tetragonal Nb4C3 in I4/mmm, no. 139 was studied in MS1, where its average DOS within approximately ±0.2 eV of the Fermi level equals 0.390 states/eV per atom. Within DFT (PBEsol), rhombohedral MgZn2WO6 in R3, no. 146 is found to have an enthalpy of formation of -2.02 eV/atom.